Formula	Space group	System	Method	Result	experiment
RuCu	Cmmm	-	GGA-PBEsol	a-axis lattice constant 2.691 Å; lattice parameter b 4.338 Å; c lattice constant 4.382 Å; crystal density 10.69 g/cm³; average nearest-neighbor distance ⟨dNN⟩ 2.553 Å; closest interatomic contact involving ruthenium 2.553 Å	-
Ge3SiC2	P3m1	at 4 GPa	r2SCAN meta-GGA	a-axis lattice constant 3.585 Å; c lattice constant 8.634 Å; crystal density 4.666 g/cm³; average nearest-neighbor distance ⟨dNN⟩ 2.055 Å; shortest bond length from Si to its first coordination sphere 2.281 Å; maximum first-shell Si–neighbour separation r_max 2.322 Å	-
CdZnP2S6	C2	-2% biaxial strain in the (001) plane	PBE+D3(BJ)	a-axis lattice constant 5.936 Å; lattice parameter b 10.28 Å; c lattice constant 6.758 Å; crystal density 3.632 g/cm³; average nearest-neighbor distance ⟨dNN⟩ 2.141 Å; shortest bond length from Zn to its first coordination sphere 2.530 Å	-
Ti3Ta2Nb2N7	R3m	at 3 GPa	GGA-PBE	a-axis lattice constant 3.049 Å; c lattice constant 53.20 Å; crystal density 9.183 g/cm³; average nearest-neighbor distance ⟨dNN⟩ 2.152 Å; shortest bond length from Nb to its first coordination sphere 2.191 Å; maximum first-shell Nb–neighbour separation r_max 2.234 Å	-
Ti5Ge3	P63/mcm	+3% uniaxial strain along [0001]	GGA-PBEsol	a-axis lattice constant 7.466 Å; c lattice constant 5.303 Å; crystal density 5.932 g/cm³; average nearest-neighbor distance ⟨dNN⟩ 2.581 Å; shortest bond length from Ge to its first coordination sphere 2.557 Å; maximum first-shell Ge–neighbour separation r_max 3.120 Å	unstrained Ti5Ge3 (Mn5Si3 type (D8_8), P63/mcm): a = 7.552, c = 5.234 Å (X-ray diffraction)
Ba3RhNbO7	I4mm	-	GGA-PBEsol	a-axis lattice constant 4.064 Å; c lattice constant 21.31 Å; crystal density 6.789 g/cm³; average nearest-neighbor distance ⟨dNN⟩ 2.163 Å	-
H2MnO2	C2/m	+1% uniaxial strain along [100]	rev-vdW-DF2	a-axis lattice constant 5.779 Å; lattice parameter b 3.305 Å; c lattice constant 4.614 Å; crystal density 3.352 g/cm³; average nearest-neighbor distance ⟨dNN⟩ 1.222 Å; shortest bond length from H to its first coordination sphere 0.980 Å	unstrained H2MnO2 (pyrochroite, P-3m1): density 3.258 g/cm³ (291 K, specific gravity)
CaMn3Sn4O12	Im-3	-	PBE+U	a-axis lattice constant 7.912 Å	-
Ba2ZrTiO6	P4/mmm	-	r2SCAN meta-GGA	a-axis lattice constant 4.120 Å; c lattice constant 8.170 Å; crystal density 6.103 g/cm³; average nearest-neighbor distance ⟨dNN⟩ 2.182 Å; shortest bond length from O to its first coordination sphere 1.945 Å; maximum first-shell O–neighbour separation r_max 2.140 Å	-
TaSi	P63/mmc	at 1.5 GPa	DFT-LDA	a-axis lattice constant 4.320 Å; c lattice constant 4.912 Å; crystal density 8.745 g/cm³; average nearest-neighbor distance ⟨dNN⟩ 2.456 Å; shortest bond length from Si to its first coordination sphere 2.456 Å; maximum first-shell Si–neighbour separation r_max 2.494 Å	-
Sn4S3Se2Te3	Pm	-	PBE+D3(BJ)	a-axis lattice constant 6.650 Å; lattice parameter b 3.860 Å; c lattice constant 12.41 Å; crystal density 5.793 g/cm³; average nearest-neighbor distance ⟨dNN⟩ 2.735 Å; cell angle beta (conventional cell) 90.29 deg	-
HfTiS4	I-4m2	at 5 GPa	GGA-PBEsol	a-axis lattice constant 4.858 Å; c lattice constant 9.710 Å; crystal density 5.138 g/cm³; average nearest-neighbor distance ⟨dNN⟩ 2.401 Å	-
Mg2CdCaS4	Cm	-	r2SCAN meta-GGA	a-axis lattice constant 15.29 Å; lattice parameter b 4.168 Å; c lattice constant 7.180 Å; crystal density 2.700 g/cm³; average nearest-neighbor distance ⟨dNN⟩ 2.490 Å; cell angle beta (conventional cell) 117.6 deg	-
CdI2-type nickel ditelluride	-	-	PBE+D3(BJ)	a-axis lattice constant 3.837 Å; c lattice constant 5.121 Å; crystal density 7.984 g/cm³; average nearest-neighbor distance ⟨dNN⟩ 2.575 Å	a = 3.86, c = 5.28 Å (C6), density 7.65 g/cm³ (CdI2 type, powder, pycnometric density, pycnometry)
Hf4Sn2SiGeO16	P-4m2	-	GGA-PBEsol	a-axis lattice constant 6.713 Å; c lattice constant 6.445 Å; crystal density 7.478 g/cm³; average nearest-neighbor distance ⟨dNN⟩ 1.863 Å; shortest bond length from Si to its first coordination sphere 1.653 Å; maximum first-shell Si–neighbour separation r_max 1.653 Å	-
Co8SiGe3	P-6m2	at 5 GPa	r2SCAN meta-GGA	a-axis lattice constant 3.906 Å; c lattice constant 9.765 Å; crystal density 9.235 g/cm³; average nearest-neighbor distance ⟨dNN⟩ 2.307 Å; shortest bond length from Ge to its first coordination sphere 2.255 Å; maximum first-shell Ge–neighbour separation r_max 2.593 Å	-
MgCo3O4	Pmm2	at 10 GPa	GGA-PBEsol	a-axis lattice constant 3.047 Å; lattice parameter b 6.441 Å; c lattice constant 4.007 Å; crystal density 5.598 g/cm³; average nearest-neighbor distance ⟨dNN⟩ 1.842 Å; Co-site bond length averaged over the 4 nearest neighbours 1.884 Å	-
GeSiO4	Fmmm	at 12 GPa	r2SCAN meta-GGA	a-axis lattice constant 5.351 Å; lattice parameter b 12.32 Å; c lattice constant 12.84 Å; crystal density 2.586 g/cm³; average nearest-neighbor distance ⟨dNN⟩ 1.603 Å; shortest bond length from O to its first coordination sphere 1.571 Å	-
YNbO4	P21	-	GGA-PBEsol	a-axis lattice constant 5.159 Å; lattice parameter b 5.177 Å; c lattice constant 5.333 Å; crystal density 5.788 g/cm³; average nearest-neighbor distance ⟨dNN⟩ 2.016 Å; cell angle beta (conventional cell) 98.01 deg	YNbO4 (C2/c): density 5.52 g/cm³
W4Se7Te	Pm	-1.6% biaxial strain in the (001) plane	r²SCAN+D3(BJ)	a-axis lattice constant 5.666 Å; lattice parameter b 3.274 Å; c lattice constant 13.36 Å; crystal density 9.483 g/cm³; average nearest-neighbor distance ⟨dNN⟩ 2.536 Å; shortest bond length from Te to its first coordination sphere 2.697 Å	-
Ta2TiC3	P-3m1	-2.25% biaxial strain in the (11-20) plane	GGA-PBE	a-axis lattice constant 3.099 Å; c lattice constant 7.488 Å; crystal density 11.68 g/cm³; average nearest-neighbor distance ⟨dNN⟩ 2.160 Å; shortest bond length from C to its first coordination sphere 2.142 Å; maximum first-shell C–neighbour separation r_max 2.228 Å	-
wurtzite cadmium(II) oxide	-	-	GGA-PBEsol	a-axis lattice constant 3.638 Å; c lattice constant 5.687 Å; crystal density 6.543 g/cm³; average nearest-neighbor distance ⟨dNN⟩ 2.192 Å; shortest bond length from Cd to its first coordination sphere 2.192 Å; maximum first-shell Cd–neighbour separation r_max 2.215 Å	CdO (Fm-3m): density 8.15 g/cm³ (293 K, crystalline)
GeBiSbTe4	C2/m	-	GGA-PBE	a-axis lattice constant 26.93 Å; lattice parameter b 4.343 Å; c lattice constant 7.540 Å; crystal density 6.911 g/cm³; average nearest-neighbor distance ⟨dNN⟩ 2.990 Å; cell angle beta (conventional cell) 95.29 deg	-
Cd2SeTe	P-4m2	-	GGA-PBEsol	a-axis lattice constant 4.459 Å; c lattice constant 6.280 Å; crystal density 5.738 g/cm³; average nearest-neighbor distance ⟨dNN⟩ 2.697 Å	-